Simulation summary

Crystal  Symmetry  Method  Result
half-Heusler MnNiSb  F-43m  r2SCAN, corrected for spin-orbit coupling  energy of formation -0.4 eV per atom
manganese bismuth telluride (Bi2MnTe4)  R-3m, no. 166  PBE+U, Reuss's bound, as under hydrostatic pressure  bulk modulus 9 GPa